Computed values

| crystal | symmetry | method | result |
|---|---|---|---|
| CuGdIr | Imma, orthorhombic | r2SCAN meta-GGA | Drude plasma energy ħΩ_p 3.56 eV; square root of the mean-square Fermi velocity 4.24 ×10⁵ m/s; product of resistivity and mean free path 17.4 ×10⁻¹⁶ Ω m²; smallest principal plasma frequency 3.39 eV; largest intraband plasma frequency 3.67 eV; best-axis ρλ 16.5 ×10⁻¹⁶ Ω m² |
| H2La2SeTe | P-3m1, trigonal | r²SCAN shifted to the HSE06 gap | calculated absorption onset relative to the band gap 0.06 eV; E_onset (direct absorption, α = 10/μm) 3.29 eV; direct optical absorption coefficient α at λ = 589 nm 0.00 per μm; limiting efficiency of a 0.5-micrometre-thick solar cell based on the direct absorption spectrum 8.3 % |
| Ba3ClO10P3 | Pca21, orthorhombic | r2SCAN meta-GGA | me* (DOS) 0.50 m0; effective conduction band density of states (300 K) 8.9e+18 per cm³; energy separation between the two lowest conduction bands 0.44 eV; mh* 5.7 m0; density-of-states mass md* for holes 4.3 m0; effective DOS Nv (T = 300 K) 2.2e+20 per cm³ |
| IrPdSc2 | P4/mmm, tetragonal | r2SCAN meta-GGA | bulk elastic modulus 150 GPa |